Compound	Case	Functional	Remark	Shortest B-Ir distance [Å]	Bader charge of the B solute [e]	Expansion normal to the boundary, relative to the clean one [Å]
B at the Σ9 (114)[1-10] symmetric tilt grain boundary in fcc Ir	interstitial, 0.8 solute atoms per nm²	DFT (r2SCAN)	a lower structure may exist	2.07	0.42	0.03